Computed values

[r2SCAN] Ru5Si3 [#193]: reflectance (450 nm) = 53 %, reflectance (550 nm) = 50 %, reflectance (633 nm) = 55 %, reflectance (650 nm) = 55 %